Formula, Case, Theory, Remark, Result
isolated neutral Ar–Mn atom pair, "lowest-energy electronic solution found, head-on encounter, energy as E_CM", scalar-relativistic r2SCAN, not checked against measurements, distance of closest approach r_0 at E = 1 eV 2.230 Å; distance of closest approach r_0 at E = 3 eV 1.858 Å; distance of closest approach r_0 at E = 10 eV 1.528 Å; distance of closest approach r_0 at E = 30 eV 1.227 Å; distance of closest approach r_0 at E = 100 eV 0.921 Å; distance of closest approach r_0 at E = 300 eV 0.699 Å
aqueous reaction with reactants CH3C(O)OOH and Ge(GeH3)4 and products CH3COOH and Ge(GeH3)3(OGeH3), "1 M in pure H2O, no dissociation, no explicit solvent waters", LC-ωPBE-D3(BJ)/SMD//B3LYP-D4, checked against only a few measurements, G(products) − G(reactants) at 25 °C -330.0 kJ mol⁻¹